Simulation summary

1. low-density amorphous InGaZnO₄ (5.53 g/cm³), In atom (with a share of the trapped electrons; neighbours O at 2.22, 2.28, 2.34, 2.40 and 2.43 Å; nearest metal In at 3.03 Å; 2.95 Å from the defect) at interstitial H (charge -1; as a hydroxyl; nearest metals In at 2.6 Å, In at 2.7 Å, In at 2.9 Å, Ga at 3.1 Å and In at 3.3 Å): LAK ΔSCF on r2SCAN geometries (remark: not checked against measurements; a learned potential made the glass; metals trap two of the electrons, and in HSE06 such forms are almost never as stable as charge +1; without the cell's charged background, about 0.2 eV higher per unit of positive charge) XPS chemical shift ΔE_b of the In 3d level relative to its mean in the defect-free film -0.37 eV
2. reaction Ru(Cp)* → Ru* + (Cp)* on Ru(10-11): rev-vdW-DF2 (remark: this method missed its lab check; the saddle has no imaginary mode on a rigid slab; the barrier may be too low, as DFT didn't follow the whole path; DFT didn't follow the whole path) intrinsic activation energy of the surface step, from the adsorbed reactant 0.74 eV
3. amorphous 2:1:2 indium-gallium-zinc oxide, O atom (bonded to 3 In and 1 Zn; 3.20 Å from the defect) at interstitial H (charge -1; as H on metal; nearest metals Ga at 1.7 Å, In at 1.9 Å, In at 3.0 Å, Ga at 3.0 Å and In at 3.2 Å): HSE06 on r2SCAN geometries (remark: such values missed their lab check; a learned potential made the glass; usually not the lowest form at this charge) ¹⁷O quadrupolar coupling constant C_Q 2.07 MHz
4. gaseous NHNH, 10 Pa diluted in 100 Pa N₂: unimolecular rate theory on r2SCAN-D4//PBE0-D3(BJ) (remark: the same calculation in ωB97M-V missed its lab check on main-group rates; faster routes may be missing) log10(k_max / s⁻¹) for total one-step unimolecular decomposition at 100 °C, with k_max an upper bound -23.4, log10(k_max / s⁻¹) for total one-step unimolecular decomposition at 200 °C, with k_max an upper bound -16.4, log10(k_max / s⁻¹) for total one-step unimolecular decomposition at 300 °C, with k_max an upper bound -11.8, log10(k_max / s⁻¹) for total one-step unimolecular decomposition at 400 °C, with k_max an upper bound -8.6, lower-limit temperature for total one-step unimolecular decomposition at 0.01 s⁻¹ 780 °C
5. gaseous TiS⁻, doublet, anion of: titanium monosulfide: ωB97X-D3(BJ) internuclear separation R(Ti–S) 2.125 Å
6. the gas-phase addition MoO2(acac)2 + SiH4 → MoH(O)(SiH3O)(acac)2, acac: acetylacetonate: transition-state theory with Eckart tunneling on ωB97M-V//ωB97X-D3(BJ) (remark: not checked against measurements; may be far slower at low pressure) log10 rate constant (cm3 molecule-1 s-1, 100 °C, high-P limit) -31.9, log10 rate constant (cm3 molecule-1 s-1, 200 °C, high-P limit) -28.1, log10 rate constant (cm3 molecule-1 s-1, 300 °C, high-P limit) -25.6, log10 rate constant (cm3 molecule-1 s-1, 400 °C, high-P limit) -23.8
7. ring fragment cyclo[CH(SiCl₃)CHCHCHCH] bound to the Si-terminated (111) surface of C54-type TiSi₂: optB88-vdW//rev-vdW-DF2 (remark: the same calculation in rev-vdW-DF2 missed its lab check on binding energies) Gibbs adsorption energy within the harmonic approximation at 200 °C and 10 Pa 0.58 eV, Gibbs adsorption energy within the harmonic approximation at 300 °C and 10 Pa 0.88 eV, Gibbs adsorption energy within the harmonic approximation at 400 °C and 10 Pa 1.18 eV
8. adsorbate-free (111) surface of CoSi₂ with Si/Co/Si as its top three atomic layers, O atom (bonded to C, and to Si of the surface; accepting an H bond from O) of intact adsorbed acetylacetone (enol), coverage = 0.91/nm2: r2SCAN on r2SCAN+rVV10 geometries Bader atomic charge q(O) in the electronic ground state -1.33 e, Bader atomic charge q(O) in the core-hole final state, hole charge counted -0.82 e, adsorbate's uptake of Bader electrons in response to core ionisation (overstates the charge transfer) 0.55
9. diamond cubic Si (Fd-3m), C on Si's site next to interstitial N, charge 0, C1 symmetry, local vibrational mode: the highest of 5: r²SCAN isotopic shift in harmonic frequency on replacing the defect's ¹⁴N with ¹⁵N -21.3 cm-1, Δω_harm (²⁸Si→³⁰Si, one Si at 1.73 Å from defect N) -5.7 cm-1
10. aqueous [Cd(H2O2)(OH)2(H2O)2], distorted square pyramidal, singlet, ligand bound by 1 OH, protonated at O and coordinated O; ligand, in any protonation state: peroxide: ωB97M-V/SMD//B3LYP-D4 with no outer waters Cd IAO atomic charge 1.54 e, net charge on the H₂O₂ ligand from IAO population analysis -0.13 e, average IAO charge per hydroxide ligand -0.75 e, ⟨q_IAO⟩ of the H₂O ligands 0.04 e, IAO partial charge of the most positively charged hydrogen atom 0.428 e
11. 4H-carborundum (P6₃mc, #186), interstitial C, 4H polytype, charge +2, Cs symmetry, local vibrational mode: the highest of 2, mainly a stretch of C-C: HSE06 at r2SCAN's lattice harmonic wavenumber ν̃ 1795 cm-1
12. asymmetric 48.2° grain boundary (5 -7 1)/(-1 -1 1) (Σ15) in fluorite NiSi2: PBEsol + Landauer transport (remark: the same calculation in r2SCAN missed its lab check on pure metals' clean boundaries; a form of nearly equal energy has another resistance) area-normalized resistance 3.18 fΩ m², 1 − T̄ for electrons incident from the (5 7̄ 1) grain (T̄ = mean transmission probability) 64.6 %, 1 − T̄ for electrons incident from the (1̄ 1̄ 1) grain (T̄ = mean transmission probability) 66.4 %, G/A (Landauer) 0.2056 ×10¹⁵ S/m²
13. amorphous Si3N4 with 4.3 NH2 and 4.3 NH per nm², reaction C7H5O2* + H* → PhCOOH at a full inhibitor layer of benzoic acid (bound by PhCOOH + NH2* → C7H5O2* + NH3; 4.3 per nm²), 1.16 nm² cell: transition-state theory on ωB97M-V//r2SCAN+rVV10 (remark: r2SCAN+rVV10 missed its lab check on layers' densities and losses; its edge-sharing tetrahedra may be unusually reactive; one patch of a glass that a learned potential made; other bonds change too; the slab has a lower form) k_B T² d ln k_des/dT for the gaseous product at 250 °C 1.14 eV, lg(k_des/s⁻¹) for gaseous product desorption, T = 250 °C 7.0
14. Si-substituted Pca2₁ ZrO₂, 3.12% of cation sites, fully relaxed, single Zr₃₁SiO₆₄ SQS: HSE (remark: not checked against measurements) bulk modulus (Voigt–Reuss–Hill average) 191 GPa, shear modulus (Voigt–Reuss–Hill average) 95 GPa
15. tantalum trialuminide (I4/mmm, #139), Cl incorporated on the Al sublattice, Wyckoff position 2b (Al), D0_22 phase: RPBE (remark: not checked against measurements) defect formation energy relative to the lowest-energy Cl site at the Al-rich limit where a native defect becomes spontaneous 2.48 eV, defect formation energy relative to the lowest-energy Cl site at the Ta-rich limit where a native defect becomes spontaneous 0.00 eV, ΔE_f relative to the most stable Cl site (midpoint chemical potentials) 1.14 eV
16. a 5-atom Co cluster on monolayer MoSe2, lowest form found, unreacted with the surface: r2SCAN+rVV10 (remark: this method missed its lab check; rests on an intact structure that is metastable against reacting with the surface; the reference is hcp Co, though this method puts fcc lower) energy per metal atom referenced to the bulk phase of the metal 2.18 eV
17. In–Pb pair (neutral atoms, isolated), lowest electronic state found, positive when Pb carries the partial positive charge: scalar-relativistic r2SCAN dipole moment at R = 2.6 Å -0.50 D
18. Ti-site Ge in amorphous Ti₄₂C₁₇N₄₁, mean value over the sites sampled: r²SCAN (remark: not checked against measurements; a learned potential made the glass) formation energy of the substitutional atom, bulk Ge and Ti references 4.77 eV
19. interstitial O in a stack of amorphous HfO2 between TiN(111) electrodes with 5.2 more O per nm², 1.3 Å from the electrode's outer plane at interface 2, 8.6×10¹³ per cm²: r²SCAN (remark: one site in one model; the defect moves or rebonds away from this site; includes a wider rearrangement of the stack; only its sign was checked against measurements) change in n-type Schottky barrier height, ΔSBH_n (positive with rising EWF) 0.37 eV
20. monoclinic HfO2 (P21/c), Ta on Hf's site, net spin 1 μB at charge 0 and 2 μB at charge -1: r²SCAN (remark: this method missed its lab check) E(−/0) - E_VBM 4.34 eV, E_CBM - E(−/0) 0.25 eV
21. gas-phase ion-pair formation e⁻ + NbO(OMe) → NbO⁺ + OCH3⁻ + e⁻: r2SCAN-D4//ωB97X-D3(BJ) (remark: not checked against measurements) thermochemical threshold at 0 K 10.16 eV
22. HfOF₂ in amorphous form, ligand transfer F* + SiCl4 → Cl* + SiFCl3, which hands Cl to a top Hf atom (originally bonded to 6 F), cell area 1.39 nm²: r2SCAN+rVV10 (remark: not checked against measurements; one site of one small amorphous model) pre-reaction adsorption energy, negative for a bound state -0.71 eV, reaction energy from the separated reactants to the separated products -0.15 eV, energy of the adsorbed product state with respect to the separated reactants -0.54 eV, E_des(product) 0.40 eV, energy of the separated products relative to the separated reactants, in the most stable surface configuration found -0.28 eV
23. wurtzite zinc(II) oxide, As incorporated on the O sublattice, -1 charge state, 1 × 10²⁰ defects per cm³, excluding scattering by free carriers, isotropic average: PBEsol (partly with r2SCAN force constants) + T-matrix and Boltzmann transport (remark: the same calculation in r2SCAN missed its lab check on dopants that give free carriers; the defect's scattering is probably a little low) drop in κ_lat at T = 300 K 43 %, defect-induced thermal resistivity at 300 K 16 m K/kW
24. gaseous AlH, name: aluminium monohydride: ωB97M-V//ωB97X-D3(BJ) contribution of aluminum 3s atomic orbitals to the molecular orbital that loses an electron on vertical ionization 35 %, contribution of aluminum 3p atomic orbitals to the molecular orbital that loses an electron on vertical ionization 34 %, contribution of hydrogen 1s atomic orbitals to the molecular orbital that loses an electron on vertical ionization 26 %, fraction of the vertically ionized orbital outside the occupied free-atom shells 4 %, root-mean-square (RMS) radius of the orbital from which the electron is removed in vertical ionization 1.8 Å
25. V_O+H complex in a-GaZnO with Ga:Zn = 2:1: HISS (remark: a learned potential made the glass; not checked against measurements) reaction energy per H for filling the vacancy with H from H₂(g), standard deviation over sites (q = 0 empty, q = +1 filled, E_F at CBM) 0.41 eV, reaction energy per H for filling the vacancy with H from H₂(g), standard deviation over sites (q = +2 empty, q = +1 filled, E_F at CBM) 0.52 eV
26. alpha-aluminium oxide (R3̄c, #167), N–C defect pair (N_O–C_O), charge +3, C1 symmetry, local vibrational mode: the 2nd highest of 2, shared by the defect's C and N: PBEsol at r2SCAN's lattice (remark: its lab check passed, but had no case like this; may lie within the host's longitudinal optical band) harmonic wavenumber ν̃ 909 cm-1
27. low-cristobalite SiO₂ (101) facet terminated by single silanols at 4.9/nm², N atom (in C16H41N4Nb; bonded to H, 2 C and Nb; donating an H bond to O; N-C 1.48 to 1.50 Å, N-Nb 2.29 Å) of reacted Nb(NtBu)(NEt2)3 (turned into C16H41N4Nb (with H2 from the slab, on O)), coverage = 0.61/nm2: r2SCAN ΔSCF on r2SCAN+rVV10 geometries (remark: its lab check passed, but had no case like this; other products may be lower) N 1s BE (vs. E_vac of the adsorbate-free surface, one-point calibration to experiment) 404.75 eV
28. Sr₃In₁₁ (Immm, #71), r2SCAN-optimized geometry with lattice parameters a < b < c: LAK G/A (ballistic) across (001) 0.370 ×10¹⁵ S/m², G/A (ballistic) across (100) 0.395 ×10¹⁵ S/m², G/A (ballistic) across (010) 0.309 ×10¹⁵ S/m², G/A (ballistic) across (110) 0.387 ×10¹⁵ S/m², G/A (ballistic) across (101) 0.391 ×10¹⁵ S/m², G/A (ballistic) across (011) 0.349 ×10¹⁵ S/m²
29. gaseous PtF4, 10 Pa in 100 Pa of N2: unimolecular rate theory on ωB97M(2)//PBE0-D3(BJ) (remark: the same calculation in ωB97M-V missed its lab check on main-group rates; spin-orbit coupling is treated only roughly) log10(k_max / s⁻¹) for total one-step unimolecular decomposition at 100 °C, with k_max an upper bound -22.7, log10(k_max / s⁻¹) for total one-step unimolecular decomposition at 200 °C, with k_max an upper bound -15.0, log10(k_max / s⁻¹) for total one-step unimolecular decomposition at 300 °C, with k_max an upper bound -10.1, log10(k_max / s⁻¹) for total one-step unimolecular decomposition at 400 °C, with k_max an upper bound -6.8, lower-limit temperature for total one-step unimolecular decomposition at 0.01 s⁻¹ 635 °C
30. wurtzite Al₀.₆₇Sc₀.₃₃N with 16.7% Ga on the cation sublattice, (0001) film under +3% biaxial strain, one quasirandom Al₂₄Sc₁₆Ga₈N₄₈ supercell, lowest of the unconstrained polarization-reversal paths found, 48 f.u. reversed: HSE06 on r2SCAN+rVV10 geometries calculated bandgap (at the transition state) 3.41 eV
31. zinc blende indium(III) arsenide (F4̄3m, #216), Sb incorporated on the In sublattice, [defect] = 1×10²⁰ cm⁻³, q = +2, ignoring scattering from mobile carriers: HSE06 (partly with r2SCAN force constants) + T-matrix and Boltzmann transport (remark: the same calculation in r2SCAN missed its lab check on dopants that give free carriers; the defect's scattering is probably a little low) lattice thermal conductivity at 300 K with defect scattering from force-constant changes only 21.9 W/m·K
32. MoOBr(ads) → MoBr(ads) + O(ads) on the Mo(110) surface: rev-vdW-DF2 (remark: further bonds break past the saddle) breaking Mo-O bond distance at the TS 2.90 Å, imaginary frequency of the transition state (magnitude, rigid slab) 29 cm-1, net Bader charge of the adsorbate at the transition state -1.42 e, ZPE correction to E_a,fwd -0.01 eV